Calculated properties

PET-OMAD-S (machine-learned potential) predicts that a neutral Zr-on-Pd antisite defect (site 2 of 5) in Pd$_{12}$Sc$_{3}$Zr (P4/mmm) (32-atom cell, chemical potentials of the pure elements) has an E$_{form}$ of 1.69 eV. PBEsol gives Zn substituting for Al in LuAuAl (P31m) (1 in 9) a density of electronic states g(E) within roughly 0.4 eV on either side of the Fermi level of 0.504 states/eV per atom. HSE06 predicts that HfN$_{2}$Zn (11$\bar{2}$0) (R$\bar{3}$m) (slab thickness = 9.9 Å) has a valence band maximum below the vacuum level of 4.84 eV. HSEsol predicts that the neutral Se vacancy (next to 1 Ga and 2 In) in a sheet of Ga$_{3}$InSSe$_{3}$ (32-atom host supercell) (remark: doubtful) has a valence band maximum below the vacuum level of 5.94 eV. PBEsol predicts that AlPtY$_{2}$ (110) (P4/mmm) (slab thickness = 12.5 Å) has a density of electronic states g(E) within roughly 0.2 eV on either side of the Fermi level of 0.648 states/eV per atom. rev-vdW-DF2 gives the neutral Sr vacancy (next to 1 Au, 8 Sn and 5 Sr) in Au$_{2}$Sn$_{5}$Sr$_{5}$ (C2/m) (36-atom host supercell) a density of electronic states g(E) within roughly 0.4 eV on either side of the Fermi level of 0.598 states/eV per atom. OFR2 predicts that a neutral Mn-on-Au antisite defect (site 3 of 5) in Ag$_{3}$Au$_{12}$Mn (P4/mmm) (32-atom host supercell) has a density of electronic states g(E) within roughly 0.4 eV on either side of the Fermi level of 0.335 states/eV per atom, a spin polarization near the Fermi level of -6.90 %, a net spin magnetisation per cell of 13.11 Bohr magnetons and a maximum local spin moment of 4.188 Bohr magnetons. r2SCAN+rVV10 predicts that the neutral Fe vacancy in AlFe$_{4}$Si$_{3}$ (P4/mmm) (32-atom host supercell) has a density of electronic states g(E) within roughly 0.4 eV on either side of the Fermi level of 0.455 states/eV per atom.